HfNaNbO<sub>6</sub>Pb in F-43m / PBEsol / calculated energy gap 2.60 eV
Cl<sub>3</sub>F<sub>3</sub>SiSn in C2/m / rVV10 / CBM effective mass 0.87 m₀